Simulation summary

Calculations on Ti2N (dititanium nitride) (P4/nmm) with the RPA on formation and cohesion (on r2SCAN's orbitals) yield a cohesive energy E_coh from ACFDT-RPA of 5.91 eV/atom.